Simulation summary

| Compound | Space group | System | Theory | Remark | Result |
|---|---|---|---|---|---|
| gas-phase dissociative ionization e⁻ + SnMe3I → SnMe3 + I⁺ + 2 e⁻ | - | - | ωB97M-V//ωB97X-D3(BJ) | not checked against measurements | thermodynamic threshold energy at 0 K 13.32 eV |
| MnP-type nickel monosilicide | Pnma | migration of the Ge(Ni)–V(Ni) pair, path: the lowest for long-range travel along one line | PBEsol | not checked against measurements | E_mig 2.32 eV |
| fcc calcium | - | - | RPBE | not checked against measurements | ρ₀λ figure of merit in the constant-mean-free-path approximation 12.5 ×10⁻¹⁶ Ω m² |
| dissociation of gaseous AsI into As and I atoms | - | - | PBE0-D3(BJ)//ωB97X-D3(BJ) | not checked against measurements | dissociation energy at 0 K 2.22 eV |
| free-standing (100) slab of polar orthorhombic (Pca21) HfO2 with 4 cation layers | - | polarization along c, H2O adsorbed on both sides, 2 per side per 25 Å² surface cell | PBEsol on r2SCAN+rVV10 geometries | the same calculation in r2SCAN+rVV10 missed its lab check | γ_surf (mean of both faces, relative to the crystal and free H2O at 0 K) -0.11 J/m2; adsorption energy per H2O relative to the bare film (negative if favorable) -1.344 eV |
| substrate-free Hf0.5Zr0.5O2 film 5 cation layers thick, cut parallel to the (-111) plane of the monoclinic P21/c crystal | - | Hf/Zr alternating plane by plane, after adsorption of 3 NH3 per side per 44 Å² cell | r2SCAN on r2SCAN+rVV10 geometries | not checked against measurements | γ_surf (mean of both faces, relative to the crystal and free NH3 at 0 K) 0.24 J/m2; E − E_ref (ref.: bulk monoclinic P21/c with isolated NH3 at 0 K) 65.9 meV per cation; adsorption energy per NH3 relative to the bare film (negative if favorable) -0.875 eV |
| substitutional hydrogen on an oxygen site, H_O, in amorphous indium gallium zinc oxide (In:Ga:Zn = 1:4:1) | - | Ga-bound H in charge state +1, bond length 1.60 Å, min. H···O separation 2.78 Å | r²SCAN | a learned potential made the glass; this method's wavenumbers just missed their lab check | largest harmonic wavenumber of the hydrogen vibrations 1716 cm^-1; Bader charge of H -0.45 e |
| isolated system of one neutral aluminum atom and one neutral platinum atom | - | ΔE = E_pair − ΣE_atom, lowest electronic state identified | scalar-relativistic ωB97M-V | not checked against measurements; lacks spin-orbit coupling, which matters here | interaction energy ΔE_int at 0.9 Å 184.8 eV; interaction energy ΔE_int at 1 Å 116.7 eV; interaction energy ΔE_int at 1.1 Å 72.39 eV; interaction energy ΔE_int at 1.2 Å 44.57 eV; interaction energy ΔE_int at 1.3 Å 26.90 eV; interaction energy ΔE_int at 1.4 Å 15.54 eV |
| (Zn, Hf)-codoped w-GaN with Zn on 16.7% and Hf on 16.7% of cation sites | - | (0001) film, -2% biaxial strain, one Ga32Zn8Hf8N48 SQS, single-domain | PBEsol | the same calculation in r2SCAN+rVV10 missed its lab check | out-of-plane d33,f of a substrate-clamped film 2.95 pm/V |
| α-cristobalite SiO2(101) with 4.9 single silanols per nm² | - | N atom (in C10H23MoN3; bonded to C and Mo; accepting an H bond from O; one of 2 alike) of the adsorbed product of the step O-Mo(NtBu)2(NMe2)* + O → O-Mo(NtBu)2(NMeCH2)* + OH (earlier: Mo(NtBu)2(NMe2)2 binds at O-H and loses NMe2 as HNMe2), coverage 0.61 per nm² | HSE06 ΔSCF on r2SCAN+rVV10 geometries | its lab check passed, but had no case like this; the product may have lower forms | N 1s core-electron binding energy (CEBE) from the adsorbate-free substrate's vacuum level on a scale anchored to one measured line 402.65 eV |
| gas-phase dissociative ionization e⁻ + SnH2(PMe3) → SnH(PMe3)⁺ + H + 2 e⁻ | - | - | B2GP-PLYP-D3(BJ)//ωB97X-D3(BJ) | not checked against measurements | thermodynamic threshold energy at 0 K 8.42 eV |
| Ru(0001), with a quarter layer of O in hcp hollows (2×2) | - | C atom (bonded to 3 H and Si; one of 3 alike) of intact adsorbed SiMe3F, coverage 0.99 per nm² | r2SCAN on r2SCAN+rVV10 geometries | the hole is probably overscreened in this small cell | atoms-in-molecules (AIM) charge on C with the core vacancy present and its charge counted -1.44 e; Bader electron gain ΔN of the adsorbate in response to core ionization (overestimates the transferred charge) 0.19 |
| Cu2O(100) with bridging OH at an areal density of 5.6/nm², standing in for copper's native oxide | - | reaction [C2H5O]* + Hf(NMe2)4 → NMe2* + [C2H5O]Hf(NMe2)3 (Hf(NMe2)4 = tetrakis(dimethylamido)hafnium) at a full inhibitor layer of ethanol (bound by EtOH + OH* → C2H5O* + H2O; 5.6 per nm²), less one molecule per cell,, slab cell with a surface area of 1.43 nm² | HSE06-D3(BJ)//r2SCAN+rVV10 | not checked against measurements; in the adsorbed product the ligand only bridges to the surface; other bonds change too | reaction energy before product desorption, relative to the separated reactants 1.36 eV |
| Heusler AlPd2Sc | Fm-3m | grain-boundary-free, perfectly rough surfaces (p = 0), orientationally averaged | r2SCAN + a Boltzmann size-effect model | not checked against measurements; its bulk resistivity comes from a calculation that missed its lab check; the lattice has imaginary phonons at 295 K in one or more functionals | electrical resistivity as a 5 nm thin film at 295 K 32.0 uOhm cm; electrical resistivity as a 10 nm thin film at 295 K 26.3 uOhm cm; electrical resistivity as a 20 nm thin film at 295 K 23.5 uOhm cm; electrical resistivity as a 50 nm thin film at 295 K 21.9 uOhm cm |
| Ge(100)-p(2×2) + 3.1 HCl/nm², adsorbed on the bare buckled-dimer surface | - | reaction HCl(g) → HCl(surface, split or whole), A = 1.28 nm² per surface cell | RPBE//r2SCAN+rVV10 | r2SCAN+rVV10 missed its lab check on metals | average reaction energy from zero to this coverage -1.30 eV; ΔE_r averaged over the coverage interval starting at 1.6 nm⁻² and ending at this coverage -1.30 eV |
| gaseous InH(OtBu) | - | name: (tert-butoxo)hydridoindium | B2GP-PLYP-D3(BJ)//ωB97X-D3(BJ) | not checked against measurements | first vertical ionization energy 7.57 eV; IE_ad 6.63 eV; electron affinity (vertical) 1.31 eV; EA (adiabatic) 1.82 eV; vertical detachment energy of the anion 2.21 eV |